compound; system; method; lowest q = 0 optical phonon frequency ν_opt (minus sign if imaginary) [cm⁻¹]
AlB2-type NbB2; (10-10) plane strained biaxially by -1.6%; HSE06; 428.0